{"formula": "Ni2GeSi", "sg": "P21/m", "case": "under 2 GPa pressure", "xc": "RPBE", "D(E_F) [states/eV per atom]": 0.261}
{"formula": "Li2NbBiSe6", "sg": "R-3", "case": "under 6 GPa pressure", "xc": "DFT (PBEsol)", "unit-cell parameter a [angstrom]": 6.079, "c-axis length [angstrom]": 18.68, "crystallographic density D_x [g/cm^3]": 6.579, "average nearest-neighbor distance ⟨d_NN⟩ [angstrom]": 2.561, "d_min(Nb–first shell) [angstrom]": 2.530, "distance from Nb to its farthest first-shell neighbor [angstrom]": 2.530}